Calculated properties

Task: estimate the rev-vdW-DF2 result for atomic iodine adsorbed on the Si-terminated (10$\bar{1}$2) surface of TaSi$_2$ with 7.9 preadsorbed bromine atoms per nm² (surface cell area 1.53 nm²) (remark: the surface itself rearranges; the layer rearranges into a higher form than its reference, and a lower one may exist; an adsorbed state may be short-lived; the layer has a lower arrangement that the search missed; may include a further rebuilding of the surface).
Answer: Bader charge on the adsorbate (net) -0.33 e, ΔΦ$_{ads}$ -0.22 eV and highest adsorbate normal-mode frequency (harmonic approximation) 135 cm-1

Q: What does rev-vdW-DF2 give for SiH$_3$N(CH$_3$)$_2$* on Ni/Si-terminated NiSi(111) bearing 1.9 pre-adsorbed N,N′-dimethylacetamidinate (Me-amd) ligands per nm² (1.54 nm² cell, Me-amd: N,N'-dimethylacetamidinate) (remark: the layer rearranges into a higher form than its reference, and a lower one may exist; an adsorbed state may be short-lived; the search may have missed a lower arrangement of the layer)?
A: The Bader charge on the adsorbate (net) is -0.65 e, the ΔΦ$_{ads}$ is -0.48 eV and the highest adsorbate normal-mode frequency (harmonic approximation) is 3004 cm-1.

Q: What does rev-vdW-DF2 give for H$_2$ adsorbed on Ni-terminated δ-Ni$_2$Si(100) (axes b < a < c) precovered with 5.7 SiCl per nm² (surface cell area 1.05 nm²)?
A: The Bader charge on the adsorbate (net) is 0.00 e, the ΔΦ$_{ads}$ is -0.07 eV and the highest adsorbate normal-mode frequency (harmonic approximation) is 2944 cm-1.

Q: What does rev-vdW-DF2 give for CH3 adsorbed on Rh(211) precovered with 2.8 CH2CHCH2 per nm² (1.07 nm² cell)?
A: The Bader charge on the adsorbate (net) is -0.23 e, the ΔΦ$_{ads}$ is -0.10 eV and the highest adsorbate normal-mode frequency (harmonic approximation) is 2998 cm-1.